Calculated properties

WC gives SrAuAl (Pnma) (remark: doubtful: it includes the strain energy of another functional's geometry) a ΔH_f of -0.68 eV per atom.